Simulation summary

interstitial H near the interface of SiO2 on Si0.5Ge0.5(001) strained to Si, d = 0.6 Å from interface 1 into a-SiO2, bonding: 2 Si (q = +1), 1 Si (q = -1) by HSE (remark: one site in one model; a metastable level; its rebonding leaves an atom further out short of a bond; this method missed its lab check) → thermodynamic transition level ε(0/-1) relative to the valence band maximum of amorphous SiO2 4.11 eV, depth of the (0/-1) defect level below the conduction band edge of amorphous SiO2 3.36 eV